Simulation summary

| Crystal | Space group | Case | Theory | Volume [Å³ per atom] |
|---|---|---|---|---|
| orthorhombic KBa2BiO5 | Immm, orthorhombic | (010) biaxial strain, ε = -1% | DFT-HSE06 | 18 |
| monoclinic Pb4SSe2Te | C2/m, monoclinic | (001) biaxial strain, ε = +0.75% | GFN1-xTB (tight binding) | 26 |
| monoclinic NaLiV2Se3S | C2/m, monoclinic | (001) biaxial strain, ε = +1.5% | DFT-r2SCAN | 18 |
| cubic BiTlF6 | Fm-3m, cubic | under uniaxial strain of -1.2% in the [001] direction | DFT-HSE06 | 21 |
| monoclinic Ge6Se5Te | C2/m, monoclinic | pressure: 2 GPa | BEEF-vdW | 24 |
| CdGa3 | Cmmm | +1% uniaxial strain along [010] | BEEF-vdW | 21 |
| monoclinic Ti3V2N4 | C2/m, monoclinic | pressure: 16 GPa | SOGGA | 9 |
| tetragonal NbCr4Al3 | P4/mmm, tetragonal | - | DFT-PBEsol | 14 |
| orthorhombic Mg2PtPd3 | Cmmm, orthorhombic | (001) biaxial strain, ε = +0.75% | DFT-PBEsol | 15 |
| monoclinic Zr4TiSe5 | C2/m, monoclinic | - | mBEEF | 21 |
| rhombohedral BaCoS2O8 | R-3, rhombohedral | - | DFT-PBEsol | 12 |
| rhombohedral MgSnBr6 | R-3, rhombohedral | - | DFT-HSE06 | 29 |